Computed values

We ran r2SCAN+rVV10 on Zr2Pb2AsS2 (R-3m, #166) and found that its volume is 24.6 Å³ per atom.
We ran PBEsol on Li2TlIn (Fm-3m, #225) and found that its volume is 19.3 Å³ per atom.
When YScB4 (P6/mmm, #191) is calculated with r2SCAN, the volume is 11.1 Å³ per atom.
We ran r2SCAN on Rb2SrBeI6 (Pnma, #62) and found that its volume is 48.5 Å³ per atom.